Simulation summary

1. gaseous La(OMe)⁺, doublet, cation of: methoxolanthanum: ωB97X-D3(BJ) Hirshfeld atomic charge of La 1.20 e, Hirshfeld (stockholder) charge of coordinated methoxide -0.19 e, unpaired spin population on lanthanum from Hirshfeld analysis 1.00, sum of Hirshfeld atomic spin populations over the methoxo ligand 0.00
2. germanium (space group Fd-3m) substitutionally doped with arsenic to 8.1×10²⁰ atoms/cm³ (1.85 atomic percent), periodic array of neutral dopants, at the undoped r2SCAN lattice, conduction band edge taken at L: DFT-r2SCAN (remark: the same calculation in HSE06 missed its lab check) relative change in optical effective mass due to spin-orbit coupling for the undoped host with rigid bands at the same electron density 0.0 %